## FePd2Cu intermetallic [I4/mmm]
EAM (force field) results
lowest ω_opt(Γ) (< 0 if imaginary): 128.7 1/cm

## Sr2HfS4 (strontium hafnium sulfide) [Pbam]
PET-MAD-S 1.6 (machine-learned potential) results
lowest ω_opt(Γ) (< 0 if imaginary): 31.00 1/cm

## MgZn3SeTe3 [Cm]
GGA-PBEsol results
lowest ω_opt(Γ) (< 0 if imaginary): 37.06 1/cm

## Zr3PdZn2 intermetallic [P4/mmm]
GGA-PBEsol results
lowest ω_opt(Γ) (< 0 if imaginary): 82.51 1/cm

## IrNiGe2 (iridium nickel germanide) [Pmc2_1]
GGA-PBEsol results
lowest ω_opt(Γ) (< 0 if imaginary): 91.35 1/cm

## ZrSHCl [R3m]
rev-vdW-DF2 results
lowest ω_opt(Γ) (< 0 if imaginary): 186.2 1/cm

## Tl2SeCl2Br4 [I4/m]
GGA-PBEsol results
lowest ω_opt(Γ) (< 0 if imaginary): -29.83 1/cm
average high-frequency dielectric constant: 5.947
static refractive index n(0) averaged over directions: 2.439

## Fe3Pt intermetallic [P6_3/mmc]
r²SCAN results
lowest ω_opt(Γ) (< 0 if imaginary): 17.27 1/cm

## In2Ga2AlAs5 (indium gallium aluminum arsenide) [I-4m2]
GGA-PBEsol results
lowest ω_opt(Γ) (< 0 if imaginary): 45.73 1/cm

## SrPd4Si2 (strontium palladium silicide) [P4_2/mnm]
GGA-PBEsol results
lowest ω_opt(Γ) (< 0 if imaginary): 83.40 1/cm

## Cd1 Hg2 Se1 Te2 [Imm2]
GGA-PBEsol results
lowest ω_opt(Γ) (< 0 if imaginary): 18.54 1/cm

## BaSr2Ca4 intermetallic [P3m1]
PET-MAD-S 1.6 (machine-learned potential) results
lowest ω_opt(Γ) (< 0 if imaginary): 22.23 1/cm

## Ag2SnTe3 [Fdd2]
PET-OMat-S (machine-learned potential) results
lowest ω_opt(Γ) (< 0 if imaginary): 18.75 1/cm

## TiAgAl2 intermetallic [P4mm]
GGA-PBEsol results
lowest ω_opt(Γ) (< 0 if imaginary): 117.9 1/cm

## ordered ZrIn0.5Al0.5 [I-4m2]
PET-OMat-S (machine-learned potential) results
lowest ω_opt(Γ) (< 0 if imaginary): 107.8 1/cm

## LaZnAs2 (lanthanum zinc arsenide) [P4/nmm]
SevenNet-l3i5 (machine-learned potential) results
lowest ω_opt(Γ) (< 0 if imaginary): -81.36 1/cm

## Hg3 S1 Se2 [Cmc2_1]
Stillinger-Weber (force field) results
lowest ω_opt(Γ) (< 0 if imaginary): 48.13 1/cm

## Sc3Pd2Ni intermetallic [P-3m1]
GGA-PBEsol results
lowest ω_opt(Γ) (< 0 if imaginary): 57.42 1/cm

## ScRhAu2 intermetallic [I4/mmm]
GGA-PBEsol results
lowest ω_opt(Γ) (< 0 if imaginary): 88.55 1/cm

## La2PdAl2 [C2/m]
GGA-PBEsol results
lowest ω_opt(Γ) (< 0 if imaginary): 49.43 1/cm

## CsScCdBr6 (cesium scandium cadmium bromide) [P312]
PET-MAD-S 1.6 (machine-learned potential) results
lowest ω_opt(Γ) (< 0 if imaginary): 32.76 1/cm

## Mg2PtAl [P63/mmc]
GGA-PBEsol results
lowest ω_opt(Γ) (< 0 if imaginary): 73.28 1/cm

## Zr3Se4 [C2/m]
GGA-PBEsol results
lowest ω_opt(Γ) (< 0 if imaginary): 83.25 1/cm

## Nb5Bi intermetallic [Cmmm]
GGA-PBEsol results
lowest ω_opt(Γ) (< 0 if imaginary): 71.56 1/cm

## Mn2PAs [Pmn21]
MACE-MPA-0 (machine-learned potential) results
lowest ω_opt(Γ) (< 0 if imaginary): 132.2 1/cm

## B4PAsSb2 [R3m]
PET-MAD-S 1.6 (machine-learned potential) results
lowest ω_opt(Γ) (< 0 if imaginary): 79.88 1/cm

## NbCu2 intermetallic [P6/mmm]
GGA-PBEsol results
lowest ω_opt(Γ) (< 0 if imaginary): 109.9 1/cm

## Ni7Cu2 intermetallic [P-31m]
SevenNet-l3i5 (machine-learned potential) results
lowest ω_opt(Γ) (< 0 if imaginary): 96.90 1/cm

## Hf2ZrSn2S10 (hafnium zirconium tin sulfide) [Cm]
SevenNet-0+D3(BJ) (machine-learned potential) results
lowest ω_opt(Γ) (< 0 if imaginary): 34.28 1/cm

## Ti4FeNi intermetallic [Cmmm]
GGA-PBEsol results
lowest ω_opt(Γ) (< 0 if imaginary): 154.9 1/cm

## TaGa2Al intermetallic [I4/mmm]
GGA-PBEsol results
lowest ω_opt(Γ) (< 0 if imaginary): 118.4 1/cm

## Ge1 Ni3 Si2 [P2_1/m]
GGA-PBEsol results
lowest ω_opt(Γ) (< 0 if imaginary): 111.0 1/cm